Simulation summary

Q: What does r²SCAN+rVV10 give for a substrate-free Hf$_{0.5}$Zr$_{0.5}$O$_{2}$ film 5 cation layers thick, cut parallel to the (111) plane of the non-polar Pbcn crystal (indexed on a 4.9 × 5.7 × 5.2 Å cell, Hf and Zr in alternate planes, at +3% biaxial strain, bare) (remark: not checked against measurements)?
A: The energy of the bulk counterpart under the same strain above the strain-free bulk P21/c phase is 193.9 meV per cation.